First-principles data

1. Mg2PdAl (P4/mmm), -2.4% uniaxial strain along [100]: mBEEF average volume per atom 16.6 Å^3/atom
2. Zr4Te5S3 (#8): rev-vdW-DF2 average volume per atom 28.3 Å^3/atom